First-principles data

According to r²SCAN, BaFe2Se4 in I4/m has a conduction-band density of states effective mass of 6.40 m₀, an electron effective mass in the lightest direction of 2.11 m₀, a maximum directional electron effective mass of 3.03 m₀, a splitting between the lowest and next conduction bands at the conduction band minimum of 0.22 eV, a density of states effective mass of holes m_dh of 6.10 m₀ and a lowest hole effective mass in any crystal direction of 0.65 m₀.

According to r²SCAN, Ge2LuNi2 in I4/mmm has a min. optical phonon freq. of 77 cm^-1, a highest Γ-point phonon frequency without LO–TO splitting of 269 cm^-1 and a vibrational frequency of Lu with all other atoms fixed of 86 cm^-1.

At the r2SCAN+rVV10 level, Mo4O11Br2 in C2 shows an average volume per atom of 16.6 Å^3/atom.

At the r²SCAN level, Ag3O14V5 in P31m shows a ρ_calc of 4.48 g cm⁻³, an E_hull (compound itself excluded from the hull) of 71 meV atom⁻¹ and a cohesive energy of 5.25 eV atom⁻¹.

At the r2SCAN, from the optical spectrum level, As2PtY2 in P6_3mc shows a conduction-electron plasma energy of 1.87 eV.

According to r2SCAN+rVV10, calcium chlorite in P-1 has a calculated bandgap energy of 2.91 eV.

At the r2SCAN+rVV10, calibrated level, Cl9Rb3Sb2 in P-3m1 shows an IS (121Sb) of -9.57 mm/s.

At the r2SCAN, from the optical spectrum level, Au3CsK3 in P6_3/m shows a conduction-electron plasma energy of 1.38 eV.

According to r2SCAN+rVV10, CO5Pb3 in P2_1/m has a ΔE_f of -1.42 eV atom⁻¹. When CO5Pb3 (Pnma) is measured, the formation enthalpy is -273 kcal/mol (298 K).

At the r²SCAN level, B4CaMo in P6/mmm shows a ρ_calc of 4.95 g cm⁻³, an E_hull (compound itself excluded from the hull) of 75 meV atom⁻¹, a cohesive energy of 5.80 eV atom⁻¹ and an electronic DOS g(E_F) of 0.19 per eV per atom.

At the HSE level, CrISe in P4_2/mmc shows a calculated bandgap energy of 0.54 eV.

According to r2SCAN+rVV10, Br3GeIRb2 in Cm has a ΔE_f of -1.33 eV atom⁻¹.

At the linear response in PBEsol level, NbOs3 in Pm-3m shows an electron-phonon interaction constant λ of 0.87.

According to r2SCAN+rVV10, CsSb2 in C2/m has a calculated E_g (direct) of 0.79 eV.

According to GGA-PBE, Be4HfZn in P-6m2 has a ΔE_f of -0.13 eV atom⁻¹.

At the at 0 K, PBEsol level, BaH2N2Ra in P4mm shows a largest linear electro-optic coefficient at constant strain of 14.70 pm/V, a highest clamped EO figure of merit n³r of 169.4 pm/V and a maximum ratio of clamped n³r to the dielectric constant in the field direction of 8.00 pm/V.

At the GGA-PBE level, Ga3Pd5 in Cmmm shows a ΔE_f of -0.61 eV atom⁻¹.

At the r²SCAN level, H4RhY in C2/m shows a net spin moment of 0.00 μ_B/atom.

According to HSE06+D3, GeHfTe4 in Cmc2_1 has a ΔE_f of -0.57 eV atom⁻¹.

According to r2SCAN+rVV10, an upper bound, NbI2Cl3 in Pmmn has an energy gain from the polar distortion of 0.0 meV atom⁻¹ and an energy barrier for polarization reversal of 0.0 meV atom⁻¹.

At the r²SCAN level, B2Ir2Zr in P3_1 shows a calculated bandgap energy of 0.24 eV.

According to GGA-PBE, TaNiPt2 in I4/mmm has a ΔE_f of -0.66 eV atom⁻¹.

At the the Bethe-Salpeter equation (on r2SCAN's bands) level, Br4F4SnSr3 in P4mm shows a total oscillator strength of the first bright excitonic transition of 3.47 per nm³, a ΔE_ST of 541.8 meV, an oscillator strength of the first bright exciton along its strongest polarization direction of 5.2 per nm³, a Bethe-Salpeter binding energy E_b of the first singlet exciton of 0.608 eV, an E(first bright exciton) − E(S_1) of 0.000 meV and an offset above S_1 of the lowest singlet exciton that is not optically dark of 0.000 meV.

According to r2SCAN+rVV10, Na2S3SbTl in P2_13 has a net spin moment of 0.00 μ_B/atom.